| Formula | Symmetry | System | Method | Remark | Computed band gap [eV] | expt. |
|---|---|---|---|---|---|---|
| Rb$_{2}$TiF$_{5}$ | Immm, orthorhombic | (010) surface plane, 12.6 Å thick layer | DFT-HSE06 | doubtful | 1.15 | - |
| Pd$_{3}$PtNi$_{6}$ | Pm, monoclinic | - | HISS | - | 0.00 | - |
| Ga$_{7}$Al$_{3}$ | C2/m, monoclinic | (110) surface plane, 7.7 Å thick layer | r2SCAN+D4 | - | 0.00 | - |
| NiCu$_{2}$Al$_{2}$ | Cm, monoclinic | (010) surface plane, 7.1 Å thick layer | HISS | - | 0.00 | - |
| TiNi2Sn | Fm-3m | (110) surface, 6.4 Å film | r2SCAN+rVV10 | - | 0.00 | bulk TiNi2Sn (Heusler, Fm-3m): band gap 0 eV (a metal, no gap) |
| YPd2Ga | Pnma | (110) surface, 7.6 Å film | r2SCAN+SOC | - | 0.00 | - |
| Sc$_{8}$Se$_{6}$Te$_{3}$S$_{3}$ | P2/m, monoclinic | - | HSE03 | - | 1.12 | - |
| Li4Sr4AsP3 | Pm | - | DFT-HSE06 | - | 1.83 | - |